{"formula": "Mg3Pt12Bi", "sg": "P4/mmm, tetragonal", "xc": "r²SCAN", "maximum ρλ over the transport axes [×10⁻¹⁶ Ω m²]": 21.4}
{"formula": "Sc2CoPd", "sg": "Fm-3m, cubic", "xc": "r²SCAN", "CIELAB lightness L*": 74, "CIE a*": 4, "CIELAB b*": 6, "CIELAB chroma C*": 8}
{"formula": "Sr2CrN3", "sg": "Cmcm", "xc": "r²SCAN", "average Bader charge of Sr [e]": 1.48, "average Bader charge of Cr [e]": 1.67, "average Bader charge of N [e]": -1.54}
{"formula": "Ag2FeSnS4", "sg": "I-42m", "xc": "r²SCAN", "net magnetization [μ_B/atom]": 0.00}
{"formula": "LiAgCaBr4", "sg": "Imma, orthorhombic", "xc": "r²SCAN+SOC", "magnitude of the valence-band spin splitting [meV]": 0.00, "VB spin-splitting coefficient α [eV Å]": 0.00, "conduction band spin-splitting energy [meV]": 0.00, "coefficient α of the linear-in-k spin splitting in the conduction band [eV Å]": 0.00}
{"formula": "LaMgMnSnO6", "sg": "Pc, monoclinic", "xc": "r²SCAN+U", "Sn 5s orbital occupancy per atom": 0.6, "occupied Sn 5s band center relative to the valence band maximum [eV]": -7.06, "Sn 5p orbital occupancy per atom": 0.9, "occupied Sn 5p band center relative to the valence band maximum [eV]": -4.44, "O 2p orbital occupancy per atom": 5.0, "occupied O 2p band center relative to the valence band maximum [eV]": -2.70}
{"formula": "Rh6ZnP4", "sg": "P-6m2, hexagonal", "xc": "r²SCAN", "real part ε_1 of the complex permittivity for 633 nm light": 7.6, "imaginary relative permittivity (2nk) at 633 nm": 18}
{"formula": "SrSe3", "sg": "Pc, monoclinic", "xc": "r²SCAN+rVV10", "Pugh's ratio B/G": 2.44, "longitudinal sound velocity [km s⁻¹]": 3.33, "sound velocity v_T (shear mode) [km s⁻¹]": 1.71, "mean sound velocity v_m [km s⁻¹]": 1.92, "Debye temperature [K]": 188, "glass limit of κ_lat [W m-1 K-1]": 0.41}